Relaxed structures from a DFT study of pyridine adsorbed on fluorinated α-Al2O3(1-102), with 8.2 terminal F and 8.2 bridging F per nm²

They can include metastable forms and reference structures, such as a clean host or a free molecule. Learned potentials proposed many of the starting structures, and made any amorphous part.

A slab (Al60C5F40H5NO70), relaxed in r2SCAN+rVV10 with the first 60 atoms held:
181
Lattice="10.7983 0 0 0.6738 11.2722 0 0 0 33" pbc="T T F"
F 8.85 0.266 5
F 0.411 1.904 5.001
F 4.666 2.52 5.001
F 7.024 4.159 5.001
F 0.482 4.775 5.001
F 2.84 6.413 5.001
F 7.095 7.029 5
F 9.453 8.667 5.001
F 2.911 9.284 5.001
F 5.269 10.922 5.001
F 1.98 0.335 6.452
F 6.678 0.714 6.452
F 8.594 2.59 6.452
F 2.493 2.968 6.452
F 4.409 4.844 6.452
F 9.107 5.222 6.452
F 11.023 7.099 6.452
F 4.922 7.477 6.452
F 6.838 9.353 6.452
F 0.738 9.731 6.452
Al 8.525 0.551 6.565
Al 0.829 1.789 6.566
Al 4.34 2.805 6.566
Al 7.442 4.043 6.566
Al 10.954 5.06 6.566
Al 3.258 6.297 6.566
Al 6.769 7.314 6.565
Al 9.871 8.552 6.565
Al 2.585 9.569 6.565
Al 5.686 10.806 6.566
O 10.213 0.896 7.395
O 4.372 1.134 7.395
O 6.029 3.15 7.395
O 10.986 3.389 7.395
O 1.844 5.405 7.395
O 6.801 5.643 7.395
O 8.458 7.659 7.395
O 2.617 7.898 7.395
O 4.273 9.914 7.395
O 9.231 10.152 7.395
Al 2.865 0.33 8.176
Al 6.187 1.45 8.176
Al 9.479 2.585 8.176
Al 2.002 3.704 8.176
Al 5.295 4.839 8.176
Al 8.616 5.959 8.176
Al 1.11 7.094 8.176
Al 4.431 8.213 8.176
Al 7.724 9.348 8.176
Al 11.045 10.468 8.176
O 8.004 1.367 8.489
O 1.796 1.802 8.488
O 3.819 3.622 8.489
O 8.411 4.057 8.489
O 10.433 5.876 8.489
O 4.226 6.311 8.489
O 6.248 8.13 8.489
O 10.84 8.565 8.489
O 2.063 10.385 8.489
O 6.655 10.82 8.489
O 5.491 1.736 9.846
O 10.1 2.161 9.849
O 8.336 8.911 9.849
O 10.351 10.744 9.849
O 4.151 11.171 9.848
O 1.314 3.983 9.854
O 5.905 4.413 9.855
O 7.92 6.232 9.854
O 1.722 6.665 9.852
O 3.734 8.487 9.852
Al 8.59 0.927 10.187
Al 1.117 2.048 10.192
Al 4.407 3.183 10.193
Al 7.722 4.301 10.188
Al 11.023 5.434 10.191
Al 3.54 6.561 10.192
Al 6.832 7.696 10.193
Al 10.147 8.821 10.191
Al 2.646 9.952 10.193
Al 5.964 11.066 10.197
O 7.102 0.079 10.86
O 1.227 0.342 10.893
O 2.922 2.352 10.921
O 7.852 2.605 10.901
O 9.531 4.607 10.927
O 3.665 4.859 10.928
O 5.341 6.854 10.924
O 10.273 7.112 10.921
O 1.153 9.111 10.914
O 6.086 9.354 10.908
Al 3.056 0.635 11.639
Al 6.354 1.746 11.611
Al 9.659 2.884 11.625
Al 2.179 4.016 11.648
Al 5.458 5.141 11.642
Al 8.777 6.281 11.625
Al 1.276 7.412 11.626
Al 4.594 8.538 11.631
Al 7.885 9.682 11.635
Al 11.211 10.796 11.632
O 4.859 0.523 11.963
O 9.456 0.978 11.98
O 0.676 2.798 11.977
O 5.289 3.231 11.997
O 7.28 5.048 11.981
O 1.086 5.479 11.979
O 3.087 7.301 11.976
O 7.694 7.73 11.979
O 9.702 9.564 11.976
O 3.503 9.975 11.981
O 6.966 1.283 13.22
O 2.28 0.861 13.279
O 8.982 3.155 13.343
O 0.591 7.657 13.346
O 7.193 9.912 13.328
O 0.981 10.337 13.337
O 2.777 3.596 13.362
O 4.803 5.426 13.364
O 9.364 5.847 13.363
O 5.162 8.094 13.353
Al 8.674 1.264 13.646
Al 1.301 2.326 13.633
Al 7.907 4.599 13.618
Al 0.4 5.757 13.643
Al 3.686 6.9 13.641
Al 6.983 8.061 13.631
Al 10.324 9.147 13.64
Al 5.522 0.246 13.738
Al 4.64 3.358 13.705
Al 2.815 10.293 13.662
O 10.568 1.567 14.437
O 4.596 1.73 14.351
O 0.556 4.067 14.413
O 2.208 6.079 14.436
O 7.163 6.355 14.423
O 8.827 8.356 14.432
O 6.458 3.86 14.519
O 2.972 8.556 14.458
O 4.592 10.584 14.482
O 9.573 10.858 14.458
Al 5.699 5.474 15.053
Al 9.972 3.146 15.205
Al 2.27 4.371 15.183
Al 8.862 6.695 15.173
Al 8.153 9.956 15.247
Al 11.258 11.178 15.246
Al 3.386 0.91 15.348
Al 1.55 7.68 15.252
Al 4.665 8.946 15.258
F 2.161 2.337 15.367
F 4.127 4.238 15.371
F 8.773 4.605 15.41
F 10.685 6.496 15.385
F 4.615 6.836 15.441
F 6.5 8.71 15.376
F 11.19 9.13 15.383
F 2.268 10.984 15.377
F 6.983 11.259 15.386
F 8.279 2.177 15.488
Al 6.907 3.26 16.311
F 5.686 2.252 16.728
F 6.269 4.968 16.654
F 10.233 0.204 16.825
F 10.454 3.112 16.776
F 2.003 4.651 16.776
F 8.477 6.84 16.771
F 1.899 7.553 16.843
F 8.6 9.758 16.818
F 4.378 9.088 16.861
F 3.504 0.712 16.961
H 7.809 1.141 17.856
N 7.956 3.215 17.925
H 8.229 5.261 18.139
C 8.245 1.979 18.384
C 8.473 4.29 18.551
C 9.077 1.781 19.465
C 9.305 4.158 19.643
H 9.305 0.771 19.772
C 9.623 2.887 20.1
H 9.714 5.046 20.103
H 10.297 2.76 20.937
